Ga replacing Sn in Zr6IrSn2 in P-62m, no. 189 (1 out of 6) was studied in N12 (remark: doubtful: it includes the strain energy of another functional's geometry), where its substitution energy equals 0.38 eV.